Calculated properties

* alpha-cristobalite SiO₂ (101) surface carrying 4.9 × 10¹⁴ single silanols/cm², loss peak (mostly the O-H stretch of OH bonded to Zr; the higher in wavenumber of 2 such) in the infrared difference spectrum (after less before, reacting groups only, field normal to the surface, 20 cm-1 line width) of the step Zr-O-H* + HfCl4 → Zr-O-HfCl3* + HCl (earlier: ZrCl4 binds at O-H and loses Cl as HCl, then H2O replaces the grafted group's Cl with OH, releasing HCl (three times)), A_cell = 1.6 nm²: r2SCAN+rVV10 (remark: such values missed their lab check in r2SCAN+rVV10; the product may have lower forms) harmonic vibrational frequency 3917 cm^-1